Simulation summary

Ba2GeSb4S10 in P42/mbc
functional: r2SCAN+rVV10
formation energy from the elements: -0.92 eV/atom

CHPO in Pmn21
functional: r2SCAN
magnetic moment: 0.00 μB per atom

Li3Sn3AsP2 in P31m
functional: HSE06
calculated bandgap energy: 0.71 eV

Be2HfF8 in I-4
functional: r2SCAN
magnetic moment: 0.00 μB per atom

Ba6Pd2Si in P-62m, wavelength: 633, thickness: 10
functional: PBEsol
CIELAB chroma: 5
solar absorptance αs (flat surface): 48 %
daylight transmittance at a film thickness of 10 nm: 32 %
width of the spectral range with hyperbolic behavior: 0.00 eV
absolute reflectance anisotropy between polarizations at 633 nm: 7 points
spectrally averaged (400–700 nm) volume-normalised absorption of a small nanosphere in water: 19.5 μm² per μm³

LiTmO2 in Pnma
functional: r2SCAN
remark: 4f moments left out
magnetic moment: 0.00 μB per atom

Pt5TlSb in P4/mmm
functional: isotropic Eliashberg theory in PBEsol
Tc (isotropic Migdal–Eliashberg): 0.0 K

Hg3Ta2O2F8 in P-1
functional: r2SCAN+rVV10 with independent particles and HSE06's gap, at long wavelengths
Δn(ω→0) in the IPA: 0.853
n(0) (IPA): 2.14

Zr4C3Se in R-3m
functional: phonons alone in PBEsol, at 300 K
electron λ_mfp(300 K): 11.8 nm

α-ZrI2 in P21/m
functional: vdW-DF3-opt2
formation energy from the elements: -0.93 eV/atom
experiment: ZrI2 (phase not stated): formation enthalpy -62 kcal/mol (298 K)

Mg2RhB6 in Pmma
functional: r2SCAN
formation energy from the elements: -0.26 eV/atom

Mn2ZnAs2 in C2/m
functional: r2SCAN+rVV10
density: 5.48 g/cc
energy relative to competing phases: 128 meV per atom
cohesive energy Ec: 3.18 eV/atom

RbK2Au3Sb2 in R-3m
functional: r2SCAN+rVV10
magnetic moment: 0.00 μB per atom

Cs3AuCdH4 in I4/mcm
functional: r2SCAN+rVV10
magnetic moment: 0.00 μB per atom

ScP3O8F2 in C2
functional: r2SCAN
remark: without LO-TO splitting
highest optical phonon frequency at Γ: 1253 cm⁻¹

KLuO2 in R-3m
functional: HSE06, of the electrons alone, at long wavelengths
optical birefringence: 0.121
refractive index: 1.800

Li2BeCl4 in Pmn21
functional: r2SCAN
mean atomic volume: 21.6 Å³/atom

PbPtF4 in I4/mcm
functional: r2SCAN+rVV10
formation energy from the elements: -1.88 eV/atom

HfTaNb4 in P4/mmm, no spin
functional: r2SCAN
mean atomic volume: 18.7 Å³/atom

LiMnP in P4/nmm
functional: r2SCAN, averaged at 300 K
mean hole effective mass mh*: 1.05 m_0

SnSb4 in R-3m
functional: r2SCAN+rVV10
mean atomic volume: 28.8 Å³/atom

Ca2CdP2 in Cmc21
functional: HSE06
magnetic moment: 0.00 μB per atom

Tl3OBr in P63/mmc
functional: r2SCAN+rVV10
mean atomic volume: 26.5 Å³/atom

YTiGe in P4/nmm
functional: r2SCAN
density: 5.50 g/cc
energy relative to competing phases: -52 meV per atom
cohesive energy Ec: 5.04 eV/atom
DOS(EF): 0.37 per eV per atom